Simulation summary

ion-pair production in the gas phase (e + TiCl4(PH3) → PH3⁺ + TiCl4⁻ + e) by PBE0-D3(BJ)//ωB97X-D3(BJ) (remark: not checked against measurements) -> E_th (thermochemical, 0 K) 7.13 eV